Formula & Space group & Case & Functional & Remark & Result \\
\hline
monoclinic indium gallium aluminum nitride (InGaAl2N4) & Pm & (010) in-plane biaxial strain of +2.25%, no out-of-plane cell relaxation & DFT (PBEsol) & - & hole mass (harmonic mean over directions) 0.468 m_e; energy relative to the unstrained cell 15.27 meV/atom; mean in-plane stress, positive in tension 8.928 GPa \\
bismuth indium oxide BiIn$_3$O$_6$ & R3 & +1% equibiaxial strain in (0001) & DFT-LDA & - & hole mass (harmonic mean over directions) 2.220 m_e; energy relative to the unstrained cell 2.233 meV/atom; mean in-plane stress, positive in tension 2.738 GPa \\
tin titanium oxide SnTiO$_3$ & Amm2 & at p = 2.5 GPa & DFT (PBEsol) & - & hole mass (harmonic mean over directions) 0.420 m_e \\
H$_2$Mg$_2$SiO$_5$ & Imm2 & +1% equibiaxial strain in (001) & DFT (r2SCAN) & doubtful & hole mass (harmonic mean over directions) 6.460 m_e \\
BiCl3 & - & sheet, +0.8% uniaxial strain in its plane, at right angles to a shortest lattice vector & DFT-LDA & doubtful & hole mass (harmonic mean over directions) 3.175 m_e \\
InGaS2 & P-6m2 & -1% biaxial strain in the (0001) plane & PBE+rVV10L & - & hole mass (harmonic mean over directions) 0.377 m_e \\
magnesium zinc zirconium oxide MgZnZr$_2$O$_6$ & Cm & - & DFT (PBEsol) & doubtful & hole mass (harmonic mean over directions) 4.537 m_e \\
H4NF & P63mc & - & revPBE+D3(BJ) & doubtful & hole mass (harmonic mean over directions) 6.668 m_e \\
ScGa$_2$BP$_4$ & Pm & at p = 8 GPa & RPBE & - & hole mass (harmonic mean over directions) 0.590 m_e \\
MgSnGe$_2$O$_7$ & C2 & - & DFT (r2SCAN) & doubtful & hole mass (harmonic mean over directions) 1.593 m_e \\
InAl$_2$P$_2$As & P3m1 & - & DFT (PBE) & - & hole mass (harmonic mean over directions) 0.219 m_e; shear modulus (Hill average) 37.71 GPa; Young's modulus (Hill average) 95.62 GPa; elastic constant C11 124.8 GPa; elastic constant C12 42.57 GPa \\
tin zinc sulfide SnZnS$_2$ & R3m & - & GLLB-SC & - & hole mass (harmonic mean over directions) 0.633 m_e \\
sodium germanate (Na$_2$GeO$_3$) & Cmc2$_1$ & - & DFT (r2SCAN) & doubtful & hole mass (harmonic mean over directions) 3.420 m_e \\
Ba$_5$As$_3$H & P6$_3$/mcm & - & DFT (PBEsol) & - & hole mass (harmonic mean over directions) 0.194 m_e \\
lanthanum yttrium oxide La$_3$YO$_6$ & Pm & - & DFT (r2SCAN) & doubtful & hole mass (harmonic mean over directions) 2.184 m_e \\
elpasolite dipotassium sodium hexafluoroaluminate & - & -1% equibiaxial strain in (111) & PBE+D3(BJ) & doubtful & hole mass (harmonic mean over directions) 3.595 m_e \\
rhombohedral aluminium carbide & - & +3.6% equibiaxial strain in (11$\bar{2}$0) & WC & doubtful & hole mass (harmonic mean over directions) 0.618 m_e \\
Sn2O3H2 & R-3 & - & rev-vdW-DF2 & doubtful: the cells may differ in a second way, such as a distortion that only some of them made, so their differences needn't come from the stated change & hole mass (harmonic mean over directions) 1.534 m_e \\
barium hafnium titanium oxide Ba$_3$HfTi$_2$O$_9$ & Amm2 & -1.2% axial strain in the [001] direction & DFT (r2SCAN) & doubtful & hole mass (harmonic mean over directions) 1.345 m_e \\
tetragonal bismuth oxide bromide & - & (001) in-plane biaxial strain of +2.4%, no out-of-plane cell relaxation & DFT-LDA & - & hole mass (harmonic mean over directions) 1.297 m_e \\
Ag6SiCrO8 & R3 & - & PBEsol+U & doubtful: it relaxed to a cell whose proportions differ from the given one's by over 8% & hole mass (harmonic mean over directions) 1.887 m_e \\
scandium lead tantalum oxide ScPb$_2$TaO$_6$ & Pmm2 & +2% axial strain in the [001] direction & DFT (PBE) & doubtful & hole mass (harmonic mean over directions) 0.622 m_e \\
cesium thallium bismuth bromide Cs$_2$TlBiBr$_6$ & Fm$\bar{3}$m & -2.4% equibiaxial strain in (001) & DFT (PBE) & - & hole mass (harmonic mean over directions) 0.153 m_e; energy relative to the unstrained cell 6.495 meV/atom; mean in-plane stress, positive in tension -1.021 GPa \\
barium yttrium tantalum fluoride Ba$_2$YTaF$_{12}$ & C222 & -1% axial strain in the [010] direction & DFT (PBEsol) & doubtful: the differences between the cells may be largely numerical noise or rounding & hole mass (harmonic mean over directions) 6.088 m_e \\
rubidium cadmium bromide (RbCdBr$_3$) & Pm$\bar{3}$m & - & DFT (PBEsol) & doubtful & hole mass (harmonic mean over directions) 0.464 m_e \\
WMo$_3$S$_4$Se$_4$ & Pm & (001) in-plane biaxial strain of +2%, no out-of-plane cell relaxation & GFN1-xTB (tight binding) & doubtful: it relaxed to a cell whose proportions differ from the given one's by over 8% & hole mass (harmonic mean over directions) 0.960 m_e; energy relative to the unstrained cell 8.326 meV/atom; mean in-plane stress, positive in tension 3.434 GPa \\
barium tin oxide BaSn$_3$O$_4$ & Cm & - & rev-vdW-DF2 & doubtful & hole mass (harmonic mean over directions) 1.273 m_e \\
scandium gallium aluminum oxide Sc$_2$GaAlO$_6$ & R3 & - & PBEsol+U & doubtful & hole mass (harmonic mean over directions) 1.276 m_e \\
cubic PbTiO3 & Pm-3m & at 12 GPa & DFT (r2SCAN) & - & hole mass (harmonic mean over directions) 0.423 m_e \\
rhombohedral LAO & - & - & DFT (r2SCAN) & doubtful & hole mass (harmonic mean over directions) 1.642 m_e \\
AsSbSe$_2$Te & R3m & - & optB88-vdW & - & hole mass (harmonic mean over directions) 0.200 m_e \\
Sn4SSe3 & Pm & - & rev-vdW-DF2 & doubtful & hole mass (harmonic mean over directions) 0.466 m_e \\